Si3H8* → SiH3SiH2* + SiH3* on tetragonal MoSi2(112) (Si-terminated) with 1.8 C6H6/nm² preadsorbed, surface cell area 1.65 nm²
functional: RPBE//rev-vdW-DF2
remark: only an estimate, as no saddle converged; the clean surface's cell may differ in width
ΔEa,app (covered − clean), with gas-phase reference states: 0.22 eV

the gas-phase dissociative electron attachment e⁻ + Pt(CO)3(NMe3) → Pt(CO)2(NMe3)⁻ (as loosely held pieces) + CO
functional: PBE0-D3(BJ)//ωB97X-D3(BJ)
remark: not checked against measurements
Eth (thermochemical, 0 K): 0.20 eV

bare Rh(111), ordered monolayer of the thiol C6H5F9S (R-SH → RS* + ½ H2, R = 1H,1H,2H,2H-perfluorohexyl)
functional: optB88-vdW on rev-vdW-DF2 geometries
remark: not checked against measurements; a small difference, which magnifies errors
energy change per molecule added on taking the packing density from 2.30 to 2.68 per nm² (negative if energy is released): -3.4 eV
energy change per molecule added on taking the packing density from 2.68 to 3.22 per nm² (negative if energy is released): -2.8 eV

amorphous-phase Ga2O3, O atom (bonded to 3 Ga; 2.73 Å from the defect) at an O vacancy (charge +2; the missing O was bonded to 3 Ga; nearest metals Ga at 1.9 Å, Ga at 1.9 Å, Ga at 2.0 Å, Ga at 3.1 Å and Ga at 3.2 Å)
functional: LAK on r²SCAN geometries
remark: such values missed their lab check; a learned potential made the glass
¹⁷O quadrupole coupling constant (C_Q): 5.91 MHz

gas-phase abstraction Rh(EtCp)(chd) + OH → Rh(cyclo[CH2CHCHCHCHCH])(EtCp) + H2O, chd: 1,3-cyclohexadiene
functional: transition-state theory with Eckart tunneling on r²SCAN-D4//ωB97X-D3(BJ)
remark: not checked against measurements; in ωB97M-V at 300 °C it's limited by collisions, so only an upper bound; part of the path wasn't followed, so the barrier may be higher; overstated, as the saddle lies below the reactants
log10 of the high-pressure-limit rate constant (cm³ molecule⁻¹ s⁻¹) at 100 °C: -9.3
log10 of the high-pressure-limit rate constant (cm³ molecule⁻¹ s⁻¹) at 200 °C: -9.2
log10 of the high-pressure-limit rate constant (cm³ molecule⁻¹ s⁻¹) at 300 °C: -9.2
log10 of the high-pressure-limit rate constant (cm³ molecule⁻¹ s⁻¹) at 400 °C: -9.1

amorphous In-Ga-Zn oxide (In:Ga:Zn = 3:2:1), In atom (with a share of the trapped electrons; neighbours O at 2.19, 2.25, 2.27 and 2.27 Å; nearest metal In at 2.98 Å; 2.76 Å from the defect) at interstitial H (charge -1; as a hydroxyl; nearest metals Ga at 2.5 Å, Ga at 2.6 Å, Ga at 2.6 Å, In at 2.8 Å and In at 2.8 Å)
functional: LAK ΔSCF on r²SCAN geometries
remark: not checked against measurements; a learned potential made the glass; it may ionize in a larger cell; metals trap two of the electrons, and in HSE06 such forms are almost never as stable as charge +1; includes a lasting rearrangement of the glass; without the cell's charged background, about 0.2 eV higher per unit of positive charge
In 3d core-level binding energy shift relative to the In average in the defect-free film: -0.26 eV

HfZrO4 in Pc, strontium-on-hafnium substitution adjacent to a titanium-on-hafnium substitution, polar orthorhombic phase, Hf and Zr in alternate (001) planes, charge -1, spin 1/2, about C1 symmetry, nucleus: Zr with 7 O at 2.02 to 2.30 Å, 3.97 Å from the atom with the most spin
functional: PBEsol on HSE06 geometries
remark: this charge is never the stable one; the isotropic part lacks core polarization
⁹¹Zr anisotropic hyperfine coupling constant b (A∥ = a + 2b): -5.95 MHz

the fourth transition state in the aqueous cleavage of the V-O bond of VO(OH)2-OVO(OH)2 (a cluster model of V2O5) by HF2⁻, 3 further explicit waters, etchant at 1 mol/L, a path on which the metal first binds the new group; at this point: V-O breaks
functional: B3LYP-D4/C-PCM
interatomic distance r(V-O) for the bond to the departing group: 2.504 angstrom
unsigned wavenumber of the imaginary mode: 105 cm⁻¹

4H-SiC in P6_3mc, fluorine-on-carbon substitution adjacent to a vanadium-on-silicon substitution, 4H polytype, charge +2, spin 1, on the hexagonal site of C and the quasi-cubic site of Si, about C1 symmetry, nucleus: C with 3 Si at 1.86 to 1.87 Å and 1 V at 2.03 Å, 2.03 Å from the atom with the most spin
functional: DD-PBE0 on HSE06 geometries
A_iso(¹³C): -14.3 MHz
anisotropic ¹³C HFC A_aniso (A∥ = A_iso + 2A_aniso): -0.47 MHz
integrated spin magnetization in the atom's Voronoi volume: -0.007 electrons

MgZn7Se8 in F-43m, boron-on-selenium substitution, site 16e of an ordered alloy, 4 Zn neighbours, ⟨d⟩ = 2.47 Å
functional: HSE06 hybrid DFT
shortest B–Se separation, defect charge +3: 1.99 angstrom
off-centre displacement of the B atom at charge +3: 2.46 angstrom
shortest B–Se separation, defect charge +1: 2.07 angstrom
off-centre displacement of the B atom at charge +1: 1.21 angstrom
shortest B–Zn separation, defect charge 0: 2.05 angstrom
off-centre displacement of the B atom at charge 0: 0.55 angstrom

bare monoclinic ZrO2(-111), band of the Mo-O stretch of O bonded to Mo and two Zr (one mode per cell) at the reacting site after the step MoO2Cl2 → MoO2Cl* + Cl*, 1.3 nm² cell
functional: GGA-PBEsol
remark: such values missed their lab check in r2SCAN+rVV10; the product may have lower forms
harmonic vibrational frequency: 712 cm⁻¹

gaseous YPhCl2⁺, doublet, rearranged, cation of: dichloro(phenyl)yttrium
functional: ωB97X-D3(BJ)
closest Y-C distance: 2.754 angstrom
closest Y-Cl distance: 2.392 angstrom

outward diffusion of F at the Al-terminated NiAl(100) surface, the most weakly bound atom of an adsorbed layer of 10.6 F atoms/nm² (7 per cell), with the others left on the surface, from its most stable site 2.15 to 4.3 Å deep to that up to 2.15 Å deep
functional: BEEF-vdW on rescaled rev-vdW-DF2 geometries
remark: not checked against measurements; run without spin, though it may be magnetic; not the effective barrier, as the route passes a lower minimum that would trap the atom
energy of the saddle point relative to the starting site, without zero-point energy: 0.35 eV

aqueous cleavage of the Si-O bond of Si(OSi(OH)3)2(OH)-OSi(OH)3 (a cluster model of SiO2) by water (helped by H3PO4), 3 added explicit waters, c(etchant) = 1 mol/L, associative path instead of the lowest path located
functional: r²SCAN-D4/SMD//B3LYP-D4
remark: this method missed its lab check
Gibbs energy of activation at 25 °C taken as the largest increase from the reactants or any preceding minimum: 79.3 kJ mol⁻¹

bixbyite In2O3, nitrogen-on-oxygen substitution adjacent to a zinc-on-indium substitution, charge +2, spin 1, on the In site with 6 O at a mean 2.19 Å, about C1 symmetry, nucleus: In with 5 O at 2.10 to 2.17 Å, 2.64 Å from the atom with the most spin
functional: DD-PBE0 on HSE06 geometries
NQCC of ¹¹⁵In: 221 MHz
integrated spin magnetization in the atom's Voronoi volume: 0.017 electrons

Br-modified a-HfO2 (O → 2 Br, 0.8 per nm²), initially bare, recoil ejection of Hf from the surface, outward normal kick of 19.2 eV, Hf site with 5 Hf-O and 1 Hf-Br bonds to the surface, 1.65 Å down from the uppermost atom, 1.19 nm² surface cell at 0 K, one trajectory
functional: r²SCAN molecular dynamics
remark: a learned potential made the glass
ΔE_pot(t = 109.49 fs): 11.68 eV
ΔE_pot(t = 145.04 fs): 13.01 eV
ΔE_pot(t = 184.38 fs): 14.28 eV
ΔE_pot(t = 212.8 fs): 13.44 eV
ΔE_pot(t = 244.82 fs): 14.58 eV
ΔE_pot(t = 286.74 fs): 14.98 eV